Ag₂Cu₃ (space group No. 123), (100) facet, 4.2 Å thick film; GGA-PBEsol; mean density of states in a window of roughly ±0.2 eV centred on EF: 0.302 states/eV per atom
Ag5F4Br (space group I4/m), (100) surface, 7.8 Å film; HSE06 (remark: doubtful: the cells may differ in a second way, such as a distortion that only some of them made, so their differences needn't come from the stated change); computed minimum vertical band gap: 2.216 eV
LaPd₄Sn₂ (space group No. 140), (101) facet, 14.6 Å thick film; HISS; computed band gap Eg: 0.0 eV
V5Si (space group Cmmm), (010) surface, 12.2 Å film; MACE-MPA-0 (machine-learned potential); γ_surf: 2.9 J m⁻²